First-principles data

When InRhTm$_{4}$ (F$\bar{4}$3m, cubic) is calculated with r2SCAN meta-GGA, the Tm 5d PDOS at E$_{F}$ (states/eV/Tm atom) is 0.43, the Rh 4d PDOS at E$_{F}$ (states/eV/Rh atom) is 0.11, the In 5s PDOS at E$_{F}$ (states/eV/In atom) is 0.006 and the In 5p PDOS at E$_{F}$ (states/eV/In atom) is 0.17.
We ran r2SCAN meta-GGA on In$_{3}$Pd$_{2}$La$_{2}$ (C2/m, monoclinic) and found that its La 5d PDOS at E$_{F}$ (states/eV/La atom) is 1.02, its La 4f PDOS at E$_{F}$ (states/eV/La atom) is 0.099, its Pd 4d PDOS at E$_{F}$ (states/eV/Pd atom) is 0.17, its In 5s PDOS at E$_{F}$ (states/eV/In atom) is 0.056 and its In 5p PDOS at E$_{F}$ (states/eV/In atom) is 0.44.